| formula | space group | system | functional | remark | result |
|---|---|---|---|---|---|
| pristine Al(111) slab | - | band of the symmetric C-H stretch of CH3 bonded to Si (2 modes per cell) at the reacting site after the step SiMe3* → SiMe2* + Me* (earlier: SiMe3(NMe2) dissociates at its bond to NMe2), 1.1 nm² surface cell | DFT (PBEsol) | the product may have lower forms | mean length of the stretching bonds 1.105 Å |
| CuAl2 | I4/mcm | C16 structure, in tension along [001], other stresses relaxed | r2SCAN meta-GGA | - | distance between the Cu-Cu neighbours that the load stretches most (at 6.9% tensile strain) 2.569 Å; distance between the Cu-Cu neighbours that the load stretches most (at 7.5% tensile strain) 2.584 Å |
| bulk CdTe (F-43m) in which 3.12% of the tellurium sites are occupied by arsenic (impurity density 4.5×10²⁰ cm⁻³) | - | periodic impurity array (q = 0), undoped r2SCAN+rVV10 latt. params., w/o SOC | r2SCAN meta-GGA | not checked against measurements | Fermi level below the valence band edge (undoped host with as many holes in rigid bands) 0.126 eV; density of states at the Fermi level (undoped host with as many holes in rigid bands) 5.4e+21 per eV per cm³ |
| gaseous AlMe2(OAc) | - | name: (acetato)dimethylaluminium | G0W0@ωB97X-D3(BJ)//ωB97X-D3(BJ) | not checked against measurements | binding energy of occupied level 8 (counted from the highest, with levels of like energy grouped) 15.1 eV; binding energy of occupied level 9 (counted from the highest, with levels of like energy grouped) 16.7 eV; binding energy of occupied level 10 (counted from the highest, with levels of like energy grouped) 17.2 eV; binding energy of occupied level 11 (counted from the highest, with levels of like energy grouped) 19.2 eV; binding energy of occupied level 12 (counted from the highest, with levels of like energy grouped) 21.7 eV; binding energy of occupied level 13 (counted from the highest, with levels of like energy grouped) 24.9 eV |
| reaction of Mo(OH)2Cl2 with H2O to form Mo(OH)3Cl and HCl in the gas phase | - | - | transition-state theory with Eckart tunneling on PBE0-D3(BJ)//ωB97X-D3(BJ) | the same calculation in ωB97M-V missed its lab check on rates; overstated, as the saddle lies below the reactants | log10 of the rate constant in cm³ molecule⁻¹ s⁻¹ (100 °C, high-pressure limit) -14.6; log10 of the rate constant in cm³ molecule⁻¹ s⁻¹ (200 °C, high-pressure limit) -13.7; log10 of the rate constant in cm³ molecule⁻¹ s⁻¹ (300 °C, high-pressure limit) -13.4; log10 of the rate constant in cm³ molecule⁻¹ s⁻¹ (400 °C, high-pressure limit) -13.4 |
| monoclinic HfO2 | P21/c | Ba on Hf's site next to W on Hf's site, charge +1, spin 1/2, about C1 symmetry, nucleus: Hf with 8 O at 2.02 to 2.88 Å, 2.17 Å from the atom with the most spin | PBEsol on HSE06 geometries | a lower, rearranged state exists | net spin on the atom (in its Voronoi cell) -0.006 electrons |
| 4H-SiC | P63mc | interstitial Mo, 4H polytype, charge +1, spin 1/2, about C3v symmetry, nucleus: C with 4 Si at 1.88 Å, 5.08 Å from the atom with the most spin, mean of 3 alike | HSE06 hybrid DFT | - | isotropic ¹³C hyperfine coupling a 4.64 MHz; axial ¹³C hyperfine coupling b (A∥ = a + 2b) 0.61 MHz; net spin on the atom (in its Voronoi cell) 0.005 electrons; net s spin on the atom (in its PAW sphere) 0.001 electrons; net p spin on the atom (in its PAW sphere) 0.003 electrons |
| vitreous La2Si2O7 | - | one H2O molecule, min.-energy site, 1 cell, d(center–nearest atom) = 1.25 Å in pristine glass, min. contact d(H···O) = 1.49 Å | r2SCAN on r2SCAN+rVV10 geometries | not checked against measurements; a learned potential made the glass; bonds of the glass change; for the intact gas, which may also react with the glass; counted from a lower form of the glass | solution energy (from the free gas, negative if bound) -1.26 eV |
| (2×1) Si0.5Ge0.5(100) with one hydrogen atom chemisorbed on each atom of the surface dimers | - | etch step (*Ge)2(*SiH)Ge• + HBr(g) → (*Ge)2(*SiH)GeBr + H(g) (the dangling bond taking Br from HBr), cell area 1.22 nm² | r2SCAN+rVV10 | its k-points omit Γ, so the gap may be too wide; one random arrangement of the alloy | highest occupied level of the slab (before the step, relative to vacuum) -4.99 eV; lowest unoccupied level of the slab (before the step, relative to vacuum) -4.10 eV; highest occupied level of the slab (after the step, with any gaseous product gone, relative to vacuum) -5.38 eV; lowest unoccupied level of the slab (after the step, with any gaseous product gone, relative to vacuum) -3.71 eV |
| Si2Cl6 on Co/Si-terminated CoSi(100) with preadsorbed Cp (1.9 nm⁻²) | - | supercell area of 1.56 nm² | rev-vdW-DF2 | - | shortest bond from adsorbate Si to surface Co 2.27 Å; shortest bond from adsorbate Cl to surface Co 2.30 Å; longest Cl-Si bond length within the adsorbate 2.44 Å; Si-Si bond length within the adsorbate 2.38 Å |
| (100) germanium with a 2×1 dimer reconstruction and every dimer atom singly H-terminated | - | etch step (*Ge)2GeF2 + HF(g) + NH3(g) → (*Ge)GeF3 + *GeH + NH3(g) (HF breaking the Ge-Ge back bond, with NH3 as the proton's relay; once the site has reacted with 1 HF), cell area 1.28 nm² | RPBE//r2SCAN+rVV10 | r2SCAN+rVV10 missed its lab check on barriers | activation barrier (from the adsorbed state) 1.39 eV; transition-state energy (relative to the separated reactants) 1.07 eV; reverse barrier (from the adsorbed products) 0.74 eV |
| amorphous InGaZnO4 bearing 6.9 OH groups per square nanometer | - | surface Ga atom (bonded to 4 O, and to O of the adsorbate; 2.3 Å below the adsorbate-free surface's top heavy atom) beside the adsorbed product of the step O-GaEt2* + H2O → O-GaEt(OH)* + C2H6 (earlier: GaEt3 binds at O-H and loses Et as C2H6), adsorption density 0.86 nm⁻² | PBEsol ΔSCF on r2SCAN+rVV10 geometries | its lab check passed, but had no case like this; one small patch, and a learned potential made the glass; the surface is metastable, as it has a lower form; the product may have lower forms | core-level Ga 2p3/2 binding-energy shift (relative to the substrate's own line) 0.24 eV |
| gaseous CF2I | - | name: difluoroiodomethyl radical | binary-encounter-Bethe (BEB) theory on Hartree-Fock orbitals with an ωB97M-V threshold | this method missed its lab check | peak total electron-impact ionization cross section 7.92 Å² |
| β-Si3N4(0001) covered with NH2 (6.0 nm⁻²) and NH (6.0 nm⁻²) | - | band of the Ru-C stretch of CH bonded to two C and Ru (mixed with the skeletal bend at CH bonded to two C and Ru; one mode per cell) at the reacting site after the step Ru(chd)(CO)3 → Ru(chd)(CO)2* + CO (chd = 1,3-cyclohexadiene), 1.5 nm² surface cell | DFT (PBEsol) | the product may have lower forms | mean length of the stretching bonds 2.143 Å |
| bulk AlAs (F-43m) in which 3.12% of the arsenic sites are occupied by tellurium (impurity density 6.8×10²⁰ cm⁻³) | - | neutral dopants on a regular lattice, r2SCAN cell of the dopant-free crystal, SOC off | r2SCAN meta-GGA | the same calculation in HSE06 missed its lab check | computed change in the band gap (undoped host with as many electrons in jellium) -0.010 eV; optical effective mass (undoped host with as many electrons in jellium) 0.408 m_e; unscreened plasma energy (undoped host with as many electrons in jellium) 1.52 eV |
| bare Pt(111) | - | ordered monolayer of the alcohol C12H26O (R-OH → RO* + ½ H2, R = dodecyl), 4.28 molecules per nm², 2 per cell | rev-vdW-DF2 | this kind of calculation missed its lab check; such tilts were far too large | mean tilt of the tails from the surface normal 42.5 degrees |